Crystal & System & Theory & Remark & Result \\
\hline
c-HfO$_2$ (100) slab in vacuum (Fm-3m, 4 cation layers) & uncovered surfaces & r²SCAN+rVV10 & not checked against measurements; the film left that phase as it relaxed, and what it became depends on the search & mean Bader charge of the cations in cation layer 1, counted inward from the surface and averaged over the two faces 2.58 e; mean Bader charge of the cations in cation layer 2, counted inward from the surface and averaged over the two faces 2.64 e \\
Pca2_1 ZrO$_2$ (111) slab in vacuum (3 cation layers) & polarized along c, with F⁻ adsorbates on the positive surface and fluorine substituted for oxygen on the negative, each at a coverage of 1 per 46 Å² & r²SCAN+rVV10 & not checked against measurements & cation Bader charge averaged over cation layer 1 (layer 1 at the positive polar face) 2.67 e; cation Bader charge averaged over cation layer 2 (layer 1 at the positive polar face) 2.68 e; cation Bader charge averaged over cation layer 3 (layer 1 at the positive polar face) 2.67 e \\
Pca2_1 Hf$_{0.5}$Zr$_{0.5}$O$_2$ (101) slab in vacuum (6 cation layers) & c-axis polarization, alternating hafnium and zirconium planes, uncovered surfaces & r²SCAN+rVV10 & not checked against measurements & cation Bader charge averaged over cation layer 1 (layer 1 at the positive polar face) 2.58 e; cation Bader charge averaged over cation layer 2 (layer 1 at the positive polar face) 2.64 e; cation Bader charge averaged over cation layer 3 (layer 1 at the positive polar face) 2.68 e; cation Bader charge averaged over cation layer 4 (layer 1 at the positive polar face) 2.67 e; cation Bader charge averaged over cation layer 5 (layer 1 at the positive polar face) 2.65 e; cation Bader charge averaged over cation layer 6 (layer 1 at the positive polar face) 2.59 e \\